Compound & System & Functional & Remark & Result \\
\hline
rhombohedral KHoS$_{2}$(0001)/orthorhombic calcium orthogermanate (101) interface & - & r2SCAN+rVV10 & - & W$_{sep}$ 1.16 J m⁻²; shortest distance across the interface 2.44 Å; interface dipole potential step ΔV -1.30 eV \\
epitaxial strontium fluoride on silicon(111) & - & r2SCAN with HSE06 band edges & this method failed its lab check & valence band offset (barrier for holes) 7.08 eV; IPE barrier Φ$_{e}$ 2.32 eV \\
amorphous Si0.8Sn0.2O2 on 4H-SiC & - & dielectric-dependent PBE0 & a learned potential made the glass & calculated electronic band gap of the insulating layer 7.338 eV \\
Si0.4375Ge0.5625/Si0.75Ge0.25 on Si0.75Ge0.25(001) & - & HSE06+SOC & - & CBO (second layer − the first layer) -0.153 eV; VBO (first layer − the second layer) 0.319 eV; calculated energy gap of the first layer 0.854 eV; calculated energy gap of the second layer 1.020 eV \\
P21/c La2SiO5(010) on Im-3m W(100) & - & r2SCAN+rVV10 & this method missed its lab check & film's through-thickness static dielectric constant κ 14.7 \\
the interface of Er3Si5(0001) on Si(111) & - & DFT-HSE06 & an idealized interface; the same calculation in r2SCAN failed its lab check & n-type Schottky barrier height 0.18 eV; p-type Schottky barrier height 0.97 eV \\
monoclinic HZO(001) [ferroelectric hafnia (100)] covered by cubic molybdenum(100) & - & r2SCAN+rVV10 with HSE06 band edges & this method failed a lab check: a barrier's change between two metals on one substrate & n-type Schottky barrier height 1.67 eV; p-type Schottky barrier height 4.05 eV \\
zirconium carbide contact on gallium arsenide (001) & - & DFT-r2SCAN & - & interfacial energy γ 0.69 J m⁻² \\
tungsten(110)/zirconium silicate (100) & - & r2SCAN+rVV10 & this method failed a lab check: a work of adhesion's change between two substrates & W$_{sep}$ 1.22 J m⁻²; W$_{ad}$ (capped at 2γ_metal) 1.22 J m⁻²; contact angle 133 degrees \\
hexagonal Ta$_{3}$AlC$_{2}$(0001)/tetragonal copper zinc germanium selenide (101) interface & - & r2SCAN+rVV10 & - & shortest distance across the interface 2.55 Å; interface dipole potential step ΔV 0.32 eV \\
nickel antimonide contact on zinc telluride (001) & - & DFT-r2SCAN & - & interfacial energy γ 0.93 J m⁻² \\
Sc-for-Ti substitution at the TiSi/Si interface, TiSi(111) ∥ Si(001) & 0.56·10¹⁴ at./cm² & DFT-r2SCAN & an idealized interface; this method failed its lab check & segregation energy E$_{seg}$ from the TiSi interior -0.69 eV; change in electron barrier height upon doping 0.01 eV \\